monoclinic RbSm5Te8 (C2/m) by PBE => density 5.58 g/cm³
delafossite AgAlO2 (R-3m) by PBE => density 6.09 g/cm³, energy above competing phases -46 meV/atom, cohesive energy 4.99 eV/atom
tetragonal MnFe5Al4 (P4/m) by PBEsol => density 6.55 g/cm³, states at Fermi level 1.11 per eV per atom
rhombohedral Cs3AcI6 (R-3c) by PBE => density 3.81 g/cm³, energy above competing phases -23 meV/atom, cohesive energy 2.97 eV/atom
orthorhombic TlICl4 (Cccm) by r2SCAN => density 3.30 g/cm³, cohesive energy 2.05 eV/atom
Ba2SmNbO6 (Fm-3m) by r2SCAN => density 6.49 g/cm³, energy above competing phases 9 meV/atom; vs measured: density 6.666 g/cm³
LiHfIrPb (F-43m) by r2SCAN => density 14.06 g/cm³, energy above competing phases 140 meV/atom, cohesive energy 5.02 eV/atom
Be2H2(NH2)Br (C2) by r2SCAN+rVV10 => density 2.37 g/cm³, energy above competing phases 53 meV/atom, cohesive energy 3.48 eV/atom
hexagonal SrRu6As4 (P-6m2) by PBE => density 9.41 g/cm³, energy above competing phases 97 meV/atom, cohesive energy 5.22 eV/atom, states at Fermi level 0.52 per eV per atom
Y9Co2Zn8 (Cmmm) by r2SCAN => density 5.77 g/cm³, energy above competing phases 34 meV/atom, cohesive energy 3.38 eV/atom, states at Fermi level 0.70 per eV per atom
rhombohedral CeCo12B6 (R-3m) by r2SCAN => density 8.11 g/cm³, energy above competing phases -8 meV/atom, cohesive energy 5.40 eV/atom, states at Fermi level 0.47 per eV per atom
LiVRe2O6 (R3) by r2SCAN+U => density 8.48 g/cm³